## SiH3(NEt2) adsorbed on bare Si(100), with buckled dimers (p(2×2)), coverage 0.85 per nm², reacted: split into SiH3 (on Si) and C4H10N (on Si), 1 Si-N bond opened
HSE06-D3//r2SCAN+rVV10 results
remark: the same calculation in r2SCAN+rVV10 missed its lab check; other products may be lower
reactive adsorption energy from the gas (negative if exothermic): -2.80 eV

## AlEt3 adsorbed on amorphous SiO2 with 4.1 Si-CH3 per nm², coverage 0.69 per nm², reacted: split into AlC4H10 (on O) and C2H5 (on Si), 1 Al-C bond opened
r2SCAN+rVV10 results
remark: not checked against measurements; one small patch, and a learned potential made the glass; counts from the monomer, though the vapour can be largely dimers; other products may be lower
reactive adsorption energy from the gas (negative if exothermic): -1.77 eV

## H<sub>2</sub>S on hydroxylated wz-ZnO(0001) with 5.6 nm⁻² bridging OH, coverage 0.92 per nm², reacted: split into SH (on Zn) and H (on O), 1 S-H bond opened
ωB97M-V//r2SCAN+rVV10 results
remark: not checked against measurements; the slab has an unscreened polarization field; other products may be lower
reactive adsorption energy from the gas (negative if exothermic): -1.86 eV

## CH<sub>2</sub> adsorption complex on Si<sub>0.5</sub>Ge<sub>0.5</sub>(100)-(2x1) at an hydrogen coverage of one atom per dimer atom, coverage 0.82 per nm², reacted: CH3 (with H from the surface, on Si)
HSE06-D3//r2SCAN+rVV10 results
remark: not checked against measurements; one random arrangement of the alloy; other products may be lower
reactive adsorption energy from the gas (negative if exothermic): -4.99 eV

## Co(CO)<sub>3</sub>(NO) on θ = 0.25 ML O (fcc hollows, 2×2) on Ir(111), coverage 0.98 per nm², reacted: split into CoC2NO3 (on Ir) and CO (on Ir and O), 1 Co-C bond opened and 1 Co-O bond formed
rev-vdW-DF2 results
remark: not checked against measurements; other products may be lower
reactive adsorption energy from the gas (negative if exothermic): -2.60 eV

## MeSO3H adsorbed on Ru(0001), with a quarter layer of O in hcp hollows (2×2), coverage 0.99 per nm², reacted: split into CH3SO3 (on Ru) and H (on O), 1 O-H bond opened
rev-vdW-DF2 results
remark: not checked against measurements; other products may be lower
reactive adsorption energy from the gas (negative if exothermic): -1.79 eV

## amorphous HfO<sub>2</sub> bearing 6.7 OH per nm², with adsorbed WCl<sub>6</sub>, coverage 0.84 per nm², reacted: split into WCl5 (on Hf and O) and Cl (on Hf), 1 W-Cl bond opened
HSE06-D3//r2SCAN+rVV10 results
remark: not checked against measurements; one small patch, and a learned potential made the glass; other products may be lower
reactive adsorption energy from the gas (negative if exothermic): -3.03 eV

## WF<sub>6</sub> on fluorinated bixbyite In<sub>2</sub>O<sub>3</sub>(111) (3.4 bridging F/nm²), coverage 0.56 per nm², reacted: split into WF5 (on In and O) and F (on In), 1 W-F bond opened
rev-vdW-DF2//r2SCAN+rVV10 results
remark: not checked against measurements; other products may be lower
reactive adsorption energy from the gas (negative if exothermic): -1.51 eV

## SiF<sub>2</sub>/β-Si<sub>3</sub>N<sub>4</sub>(0001) adsorption system with site densities of 6.0 per nm² for NH<sub>2</sub> and 6.0 per nm² for NH, coverage 0.67 per nm², reacted: SiNH2F2 (with NH2 from the surface, on Si)
rev-vdW-DF2//r2SCAN+rVV10 results
remark: not checked against measurements; other products may be lower
reactive adsorption energy from the gas (negative if exothermic): -1.59 eV

## AlEt3 adsorbed on bare anatase TiO2(101), coverage 0.86 per nm², reacted: split into AlC4H10 (on O and Ti) and C2H5 (on O), 1 Al-C bond opened
r2SCAN+rVV10 results
remark: not checked against measurements; electrons probably enter the slab's conduction band, so it's sensitive to the cell and method; counts from the monomer, though the vapour can be largely dimers; other products may be lower
reactive adsorption energy from the gas (negative if exothermic): -2.50 eV

## EtCOOH adsorbed on bare NiSi(010), in the setting Pnma, whose b is the shortest axis, coverage 0.89 per nm², reacted: split into C3H5O (on Ni and Si) and OH (on Si), 1 C-O bond opened
rev-vdW-DF2 results
remark: not checked against measurements; the thin slab distorts; the surface is metastable, as it has a lower form; other products may be lower
reactive adsorption energy from the gas (negative if exothermic): -2.57 eV

## atomic H adsorbed on Ge(110), with one H on each top Ge atom, coverage 0.74 per nm², reacted: H2 (with H from the surface, unbound)
r2SCAN+rVV10 results
remark: not checked against measurements; other products may be lower
reactive adsorption energy from the gas (negative if exothermic): -1.53 eV

## thiophene adsorbed on bare W(110), coverage 0.88 per nm², reacted: split into C4H4 (on W) and S (on W), 2 S-C bonds opened
rev-vdW-DF2 results
remark: the same calculation in r2SCAN+rVV10 missed its lab check; other products may be lower
reactive adsorption energy from the gas (negative if exothermic): -5.34 eV

## O3 adsorbed on bare GaN(10-10), coverage 1.01 per nm², reacted: split into O2 (on Ga) and O (on N), 1 O-O bond opened
ωB97M-V//r2SCAN+rVV10 results
remark: not checked against measurements; other products may be lower
reactive adsorption energy from the gas (negative if exothermic): -3.28 eV

## GaEt3 adsorbed on Mo(110), with half a layer of O in threefold hollows (2×1), coverage 0.89 per nm², reacted: split into GaC4H10 (on O) and C2H5 (on Mo), 1 Ga-C bond opened
rev-vdW-DF2 results
remark: not checked against measurements; other products may be lower
reactive adsorption energy from the gas (negative if exothermic): -1.80 eV

## NF<sub>3</sub> on amorphous Al<sub>2</sub>O<sub>3</sub> with fluorine at 7.2 per nm², coverage 0.90 per nm², reacted: split into NO (with O from the surface, unbound) and 3 × F (on Al), 3 F-N bonds opened
ωB97M-V//r2SCAN+rVV10 results
remark: not checked against measurements; one small patch, and a learned potential made the glass; the surface is metastable, as it has a lower form; other products may be lower
reactive adsorption energy from the gas (negative if exothermic): -4.83 eV